Simulation summary

Compound & Space group & Case & Theory & Remark & ⁹¹Zr quadrupole coupling constant C_Q [MHz] & Spin-up minus spin-down electron count in the atom's Voronoi cell [electrons] \\
\hline
monoclinic ZrO2 & P21/c & Mg on Zr's site next to N on O's site, charge 0, spin 1/2, on the O site with 3 Zr at a mean 2.09 Å, about C1 symmetry, nucleus: Zr with 6 O at 2.11 to 2.22 Å and 1 N at 2.24 Å, 2.24 Å from the atom with the most spin & r²SCAN on HSE06 geometries & - & -22.4 & -0.009 \\
ordered Hf₀.₅Zr₀.₅O₂ & Pc & tantalum at the hafnium position complexed with gallium at the hafnium position, polar orthorhombic phase, Hf and Zr in alternate (001) planes, charge +1, spin 1/2, about C1 symmetry, nucleus: Zr with 7 O at 2.01 to 2.35 Å, 2.35 Å from the atom with the most spin & DD-PBE0 on HSE06 geometries & a lower, rearranged state exists & -46.1 & -0.008 \\